crystal & space group & theory & result & measured \\
\hline
Rb$_2$SnTe$_4$ & No. 11 & r²SCAN+rVV10 & calculated min. direct gap 1.21 eV & - \\
RbB4N4 & P-3m1 & r²SCAN+rVV10, for the best-conducting or the mean polarisation & photon energy at which the imaginary part of the interband dielectric function reaches 1 (highest-conductivity polarization or polarization average) 5.27 eV; lowest plasmon energy (best-conducting or mean polarization) 1.74 eV & - \\
Al$_5$CoO$_{18}$Te$_3$ & No. 35 & r²SCAN & magnetic moment per atom 0.00 μ_B/atom & - \\
copper aluminum oxide & No. 119 & r²SCAN+U & magnetic moment per atom 0.00 μ_B/atom & - \\
Al3AsS3 & Cm & r²SCAN & magnetic moment per atom 0.00 μ_B/atom & - \\
O$_4$TaTi & No. 7 & r²SCAN+U & calculated min. direct gap 1.50 eV & - \\
W2Si3O12 & P321 & r²SCAN & volumetric mass density 4.27 g/cm3; decomposition energy (negative if stable) 36 meV atom⁻¹; cohesive energy per atom 6.42 eV per atom & - \\
chromia & No. 167 & HSE06, on the structure from r²SCAN+U, of the electrons alone, at long wavelengths & real part of the refractive index 2.293; linear birefringence 0.039 & refractive index = 2.5 (eskolaite, approximate value) \\